Simulation summary

crystal  space group  theory  result  experiment
Li₇Co₃O₁₀  P-1, triclinic  r2SCAN+U  volume 8.0 Å³/atom  -
Ba2CaWO6  Fm-3m  DFT (PBE)  formation energy -2.81 eV/atom  -
LaAgGa  Imm2  DFT (r2SCAN)  magnetic moment 0.00 μB/atom  -
YNi₃P₂  P6/mmm, hexagonal  DFT (r2SCAN)  density 6.72 g/cm³; cohesive energy 4.92 eV/atom; states at Fermi level 0.47 per eV per atom  -
Sr₂(HSO₄)₂(SO₄)  C2/c, monoclinic  r2SCAN+rVV10  density 3.24 g/cm³; energy above competing phases 22 meV/atom; cohesive energy 4.74 eV/atom  -
UAs₂  Cmmm, orthorhombic  hybrid DFT (HSE06)  formation energy -0.82 eV/atom  UAs2 (P4/nmm): formation enthalpy -251 kJ/mol (298 K)
BaNiAs  P6₃/mmc, hexagonal  DFT (PBEsol)  density 6.52 g/cm³; states at Fermi level 0.89 per eV per atom  -
NaIrAl2  Fm-3m  DFT (r2SCAN)  volume 15.1 Å³/atom  -
As₂TeSe₂  Cmc2₁, orthorhombic  r2SCAN, of the electrons alone, at long wavelengths  refractive index 3.254; birefringence 0.374  -
RbYCl₃  P6₃/mmc, hexagonal  r2SCAN+rVV10  formation energy -2.30 eV/atom  -
Ga(OH)F₂  Cc, monoclinic  hybrid DFT (HSE06)  computed band gap 6.02 eV  -
Na₃AsS₃  Pm-3m, cubic  hybrid DFT (HSE06)  computed band gap 0.00 eV  -
YNiTl2  Cmcm  DFT (r2SCAN)  magnetic moment 0.00 μB/atom  -
ScPt2Al  Pnma  DFT (r2SCAN)  volume 16.8 Å³/atom  -
Li2HfP2  P-3m1  DFT (r2SCAN)  magnetic moment 0.00 μB/atom  -
LiNiVF₇  P-1, triclinic  r2SCAN+U  density 3.76 g/cm³; energy above competing phases 35 meV/atom  -